formula & system & theory & remark & result \\
\hline
the reaction PH2* → PH* + H* on Al-terminated θ-CuAl2(001) & - & r2SCAN+rVV10//rev-vdW-DF2 & not checked against measurements & reaction energy (each species adsorbed separately) -0.48 eV \\
clean (0001) facet of Ru & reaction AlEt3 → AlC4H9* + C2H5* + H* (in which further bonds part too; AlEt3 = triethylaluminium), 1.01 nm² periodic slab model & rev-vdW-DF2//r2SCAN+rVV10 & not checked against measurements & reaction energy (from the separated reactants to the adsorbed products) -3.17 eV \\
phosphosilicate glass with one P to eight Si (modelled as Si32P4O74) & reaction P=O + HF → P(F)-OH of one molecule with one P=O bond, at one 1.45 Å bond picked as typical, with the attacked P bonded to O at 1.45, O at 1.57, O at 1.57 and O at 1.58 Å, and the double bond's O to 1 P & r2SCAN on r2SCAN+rVV10 geometries & the same calculation in r2SCAN+rVV10 missed its lab check on reaction energies; the glass is a bond-switching model & reaction energy (from the free gas and the empty glass, negative if favourable) 0.14 eV \\
reaction Ti(N(CH3)2)* → Ti(CH3NCH2)* + H* on Si-terminated TiSi(210) (axes b < c < a) & - & r2SCAN+rVV10//rev-vdW-DF2 & this method puts whole depositions too far uphill & reaction energy (each species adsorbed separately) 0.34 eV \\